First-principles data

According to r2SCAN, NiPt2Cu in R-3m has a bulk modulus B0 of 219 GPa.